ωB97M-V//r2SCAN+rVV10 predicts that the reaction Cl* + SiMe3(NMe2) → NMe2* + SiMe3Cl (SiMe3(NMe2) = (dimethylamino)trimethylsilane) on Cl-covered α-cristobalite SiO2(101) (Cl coverage 4.9 nm⁻²) (1.63 nm² surface unit cell) (remark: r2SCAN+rVV10 missed its lab check on barriers) has an activation energy from the adsorbed state of 1.59 eV and an E_TS − E(separated reactants) of 1.13 eV.
ωB97M-V//r2SCAN+rVV10 gives the reaction O-H* + MoO2Cl2 → O-MoO2Cl* + HCl (first ligand exchange) on hydroxylated monoclinic-phase HfO2 (-111), OH site density 2.3 per nm² terminal plus 2.3 per nm² bridging (surface cell area 1.31 nm²) (remark: r2SCAN+rVV10 missed its lab check on barriers; the saddle covers only part of the step) an activation barrier relative to the adsorbed state of 0.75 eV, a saddle-point energy relative to the separated reactants of -1.59 eV, an E_a,rev (from an intermediate) of 0.69 eV and an overall activation energy, largest rise from any state to a later one, with desorption included of 0.94 eV.
optB88-vdW//r2SCAN+rVV10 gives the reaction APTES → C9H22NO3Si* + H* (by N-H scission; APTES = (3-aminopropyl)triethoxysilane) on a-Al2O3 (7.2 OH/nm²) (1.11 nm² surface unit cell) (remark: r2SCAN+rVV10 missed its lab check on barriers; crowded by its periodic images; one patch of a glass that a learned potential made; the slab has a lower form) an activation energy from the adsorbed state of 1.52 eV and an E_TS − E(separated reactants) of -0.97 eV.
PBE0-D3(BJ) on r2SCAN+rVV10 geometries predicts that the reaction Si-F + NH3 → Si-NH2 + HF of one molecule with one Si-F bond in amorphous Si36F8O68 representing fluorosilicate glass (SiOF) with 7 at.% F (for the bond with the lowest-lying transition state identified) (remark: barely checked against measurements; the glass is a bond-switching model; probably about 0.2 eV too low, to judge by coupled cluster on molecules) has an E_TS − E(lowest state of the molecule beside the bond) of 0.72 eV.